Simulation summary

Within transition-state theory on ωB97M-V//r2SCAN+rVV10, the reaction Hf(NMe2)4 → HfC8H24N4(H)* (in which the surface's O-H bond parts, with what it took from the surface in brackets; Hf(NMe2)4 = tetrakis(dimethylamido)hafnium) at a full inhibitor layer of imidazole (bound by imidazole + OH* → C3H3N2* + H2O; 3.3 per nm²), less one molecule per cell, on amorphous HfO2 film surface with an areal OH density of 6.7/nm² (1.19 nm² slab cell, gas phase at 10 Pa) (remark: not checked against measurements; from a constrained structure, not a true saddle; one patch of a glass that a learned potential made; with estimated vibrations) is found to have a decadic logarithm of the rate coefficient in s⁻¹ for reaction out of the adsorbed state at 250 °C of 11.7.